Simulation summary

DFT-PBEsol gives Fe2Ta (Fd-3m) (on the lattice of ZrFe2) a net spin moment of 0.95 μB per atom.
WC gives Mo2ReS8Ti (P3m1) (+3% biaxial strain in the (0001) plane) a net spin moment of 0.00 μB per atom.
DFT-PBEsol predicts that CoPdPtZn (Pmm2) (+2% biaxial strain in the (100) plane) has a net spin moment of 0.59 μB per atom.
PBE+D3(BJ) gives Mo3ReS5Se3 (P3m1) (-1.6% biaxial strain in the (0001) plane) a net spin moment of 0.03 μB per atom.